Calculated properties

amorphous Zn36Ga33W17In14 oxide by r2SCAN+rVV10 (remark: a learned potential made the glass) => Cahill-Pohl minimum thermal conductivity at 300 K 0.81 W/(m K), Cahill-Pohl minimum thermal conductivity at high temperature 0.88 W/(m K), longitudinal speed of sound 4.29 km/s, transverse speed of sound 2.25 km/s
Si0.68Zn0.15Al0.12La0.05O1.77 glass by r2SCAN+rVV10 (remark: a learned potential made the glass) => density 2.856 g/cm³, Young's modulus 66.626 GPa, mean coordination of the cations 4.098, mean bond length 1.757 Å, formation energy -2.877 eV/atom
Te0.47Se0.27Sb0.18As0.08 glass by r2SCAN with HSE06's shift (remark: a learned potential made the glass; this method failed a lab check: Tauc gap, between like materials) => calculated Tauc gap 0.753 eV
amorphous Si84Sr16 oxynitride with 74% N by r2SCAN+rVV10 (remark: a learned potential made the glass) => harmonic heat capacity (500 K) 0.810 J/(g K), harmonic heat capacity (600 K) 0.863 J/(g K)